Calculated properties

According to r2SCAN, Pr15ScI16O80 (space group C2) (remark: 4f moments left out) has a net magnetic moment of 0.0 μB per atom.
At the r2SCAN+rVV10 level, Ba2BiFeSe5 (space group Pnma) shows a volume of 29 Å³ per atom.
At the r2SCAN level, Sc2InS (space group P63/mmc) shows a surface energy of the lowest termination of the easiest face of 0.90 J/m² and a work function of the lowest termination of the easiest face of 3.38 eV.
According to r2SCAN+rVV10, Al2SnTe (space group I-42d) has a formation energy of -0.1 eV per atom.
At the r2SCAN, over all directions level, NaTlO2 (space group R-3m) shows a mean electron effective mass of 0.27 electron masses.
According to r2SCAN+rVV10, Ag16Hg8CrSn7Se8S24 (space group Cm) has a bulk modulus of 50 GPa.
According to r2SCAN+U, CoHF3 (space group Pnma) has a formation energy of -2.0 eV per atom.
At the HSE06 level, neutral Vac_O in Ga2Al4O9 (space group C2/m) shows a change of the net moment by a vacancy of 0.00 μB.
According to r2SCAN+U, MgMo2O4 (space group Pnma) has a volume of 11 Å³ per atom.
At the r2SCAN+rVV10 level, LuBi2O4Cl(001) surface (space group P4/mmm) shows a semilocal electron affinity of 5.04 eV and a semilocal ionisation energy of 6.81 eV.
At the r2SCAN level, MnCoRu14 (space group P4/mmm) shows a formation energy of 0.1 eV per atom.
According to r2SCAN, G-phase Sc6Ni16Ge7(110) surface has a surface energy of 1.8 J/m².